Formula	Functional	Remark	Hopping rate per path along the step edge, at its foot, at 25 °C [s⁻¹]	Hopping rate per path along the step edge, at its foot, at 100 °C [s⁻¹]	Hopping rate per path along the step edge, at its foot, at 250 °C [s⁻¹]	Hopping rate per path along the step edge, at its foot, at 400 °C [s⁻¹]
individual Ta adatom at the Cu(111) B-step with triangular microfacets	transition-state theory on r²SCAN+rVV10	this method missed its lab check on barriers; the adatom is metastable, as it's lower once it enters or rearranges the surface; functionals disagree on its spin	5.8e+06	7.5e+07	1.4e+09	7e+09
single Ir adatom at an A-type step on Ir(111)	transition-state theory on r²SCAN+rVV10	this method missed its lab check on barriers	5.8e-09	9e-05	5.4	2400
Rh/Rh(111), single adatom at a B-type step with alternating Rh and Ta edge atoms	transition-state theory on PBEsol	the same calculation in r2SCAN+rVV10 missed its lab check on barriers; the added element's arrangement is assumed	0.026	16	24000	1.4e+06
Mo self-adatom at a close-packed step on Mo(110), Co impurities filling alternate edge positions	transition-state theory on RPBE with PBEsol's prefactor	the same calculation in r2SCAN+rVV10 missed its lab check on barriers; the added element's arrangement is assumed	27	4500	1.6e+06	4e+07
single Al adatom at an A-type step on Al(111) with Mn in every other edge site	transition-state theory on PBEsol	the same calculation in r2SCAN+rVV10 missed its lab check on barriers; the adatom is partly embedded, or the surface buckles under it; the added element's arrangement is assumed	1.8	590	430000	1.7e+07
single Ni adatom at an A step (with a square microfacet) of Ru(0001)	transition-state theory on PBEsol	the same calculation in r2SCAN+rVV10 missed its lab check on barriers	0.16	89	120000	6.3e+06
single Ni adatom at an A step (with a square microfacet) of Co(0001)	transition-state theory on RPBE	the same calculation in r2SCAN+rVV10 missed its lab check on barriers	160000	5e+06	2.5e+08	2.2e+09
single Ti adatom at an A step (with a square microfacet) of Ni(111)	transition-state theory on RPBE	the same calculation in r2SCAN+rVV10 missed its lab check on barriers	4.1e+07	4.1e+08	5.6e+09	2.4e+10